DFT-PBEsol run on monoclinic Al2Ga3P3Sb2 [Cm], substitutional Ge on the P site (GeP) (site 2 of 2), 1 out of 9 (remark: doubtful) finished: substitution energy E_sub = 1.29 eV
mBEEF run on V-phase AlSc2Si2, neutral vacancy on the Si sublattice (VSi), 30-atom simulation cell finished: N(E) within ~0.4 eV of EF = 0.410 states/eV per atom
DFT-PBEsol run on tetragonal NiPd3PtFe5 [P4mm], (110)-oriented surface, 3.7 Å thin film finished: surface energy per unit area = 2.26 J m-2
DFT (r2SCAN) run on NiPtFeMo, (100) surface slab, thickness: approx. 7 Å (remark: doubtful) finished: computed band gap = 0.00 eV
DFT-PBEsol run on Ru5Pt2 [Immm], (010) surface, 5.7 Å film finished: N(E) within ~0.2 eV of EF = 1.296 states/eV per atom
DFT-PBEsol run on monoclinic Ti4Pb2O9F2 [C2/m], neutral Pb interstitial (Pb_i), 34-atom supercell, referenced to the pure elements finished: formation enthalpy = 4.72 eV
r2SCAN+SOC run on cubic ZnNiPtHf [F-43m], neutral vacancy on the Pt sublattice (VPt), 32-atom supercell, referenced to the pure elements finished: formation enthalpy = 2.18 eV
DFT (r2SCAN) run on tetragonal GaPdRuZr [I-4m2], neutral vacancy on the Zr sublattice (VZr), 32-atom supercell, referenced to the pure elements finished: formation enthalpy = 3.36 eV
hybrid DFT (HSE06) run on La2MnIr3 [R-3m], neutral Ir vacancy, 24-atom cell finished: N(E) within ~0.4 eV of EF = 0.497 states/eV per atom, spin polarisation near the Fermi level = -4.76 %, M_tot per cell = 16.45 μB, highest spin magnetic moment among all atomic sites = 4.194 μB
HSEsol run on Hf5TiN5 [C2/m], (100) surface, 14.1 Å film finished: computed band gap = 0.00 eV
SevenNet-l3i5 (machine-learned potential) run on triclinic K2N2O5 [P1], substitutional F on the O site (FO) (site 2 of 5), 1 out of 20 finished: substitution energy E_sub = -0.23 eV
rev-vdW-DF2 run on Au [Fm-3m], (10-11) surface, 12.1 Å film (remark: doubtful: it includes the strain energy of another functional's geometry) finished: surface energy per unit area = 1.05 J m-2; vs measured: Au (Fm-3m): mean surface energy 1.41 J/m² (at melting point, in vacuum, zero creep)
HISS run on cubic UHf3N4 [Pm-3m] finished: transverse sound velocity vt of the polycrystalline aggregate = 3.722 km s⁻¹, θD from the mean sound velocity = 533.7 K
DFT-PBEsol run on monoclinic Bi5Ga2Ba5 [C2/m] finished: formation energy = -0.75 eV per atom
PET-OMat-S (machine-learned potential) run on orthorhombic Bi2Hf2CdMg [Cmcm] finished: mean atomic volume = 25.2 Å3/atom
DFT-PBEsol run on Sr8MgIn2 [Immm], (001) surface, 16.1 Å film finished: surface energy per unit area = 0.50 J m-2